DFT results

Pb2Pa2O7 (#65) was studied in r²SCAN, where its calculated band gap equals 2.37 eV.
Within r²SCAN, the (010) Mg2CdSeS2 surface (#36) is found to have a surface energy of 0.53 J/m².
quartz-type BAsO4 (P3121) was studied in r²SCAN, where its shear modulus equals 66 GPa and its Young's modulus equals 157 GPa.
An interstitial O atom in ordered Ge0.3125Si0.6875 (#1) was studied in r²SCAN, where its volume that one added O atom takes up equals 12.5 Å³ and its change of the cell's net moment with one O atom added equals 0.00 μB.
Within r²SCAN, MAX-phase Mo2GaC is found to have a shear modulus of 103 GPa and a Young's modulus of 263 GPa.
Within r2SCAN+rVV10, Y2OsC2 (#62) is found to have a density of 8.11 g/cm³, an energy above competing phases of -25 meV/atom, a cohesive energy of 7.04 eV/atom and a states at Fermi level of 0.47 per eV per atom.
Within r2SCAN+rVV10, against HSE06's band edges, Ga incorporated on the Ge sublattice in GeSCl2 (#52) is found to have a defect's donor level, below the conduction-band bottom of 2.94 eV.
Within r2SCAN+U, SrLaMnSbO6 (#4) is found to have a shear modulus of 64 GPa and a Young's modulus of 167 GPa.
La3Cu9Al2 (#71) was studied in r2SCAN, from the Fermi surface, where its mean plasma frequency equals 3.48 eV.
Within r²SCAN, the (20-21) CoSn surface (#191) is found to have a surface energy of 1.22 J/m².
Within DD-RSH-CAM, NaSbF6 (sodium antimony hexafluoride) (#225) is found to have a calculated band gap by DD-RSH-CAM of 13.72 eV.
Experiment gives CaTiO3 (orthorhombic, Pnma) a density of 4.1 g/cm³. Within r2SCAN+rVV10, tetragonal calcium titanium trioxide is found to have a density of 4.07 g/cm³, an energy above competing phases of 18 meV/atom and a cohesive energy of 6.63 eV/atom.
Within r²SCAN, GdVO4 (I41/a) is found to have an elongation of the equilibrium shape of 1, a flatness of the equilibrium shape of 1.262, a share of the equilibrium shape on its main form of face of 30 %, a mean surface energy of the equilibrium shape of 0.99 J/m², a formation energy of a 5 nm particle of -3.133 eV per atom and a sphericity of the equilibrium shape of 0.94.
K3TeF7 (#8) was studied in r2SCAN+rVV10, where its shear modulus equals 9 GPa and its Young's modulus equals 24 GPa.
The (201) surface of SrPdSi (P213) was studied in r²SCAN, where its surface energy equals 1.06 J/m².
Within r²SCAN, LaGe (lanthanum monogermanide) (#62) is found to have a density of 6.52 g/cm³, an energy above competing phases of 16 meV/atom, a cohesive energy of 4.83 eV/atom and a states at Fermi level of 0.74 per eV per atom.